Compound; Symmetry; Functional; Elastic constant (C44) [GPa]; Elastic constant (C55) [GPa]; Elastic constant (C66) [GPa]
VMnP; Pnma; DFT (r2SCAN); 130; 113; 161
Cs₂NaInBi₂; Ibam; r2SCAN+rVV10; 3.6; 12.9; 4.0